Calculated properties

- 4H-SiC [P63mc, #186], P_Si-B_Si pair, polytype 4H, total charge Q = 0, local symmetry Cs: RPBE at r²SCAN's lattice (remark: the defect has a further local mode, which wasn't calculated) mean distance from P to 4 C neighbours (for the defect's P) 1.831 Å, mean distance from B to 3 C neighbours (for the defect's B) 1.743 Å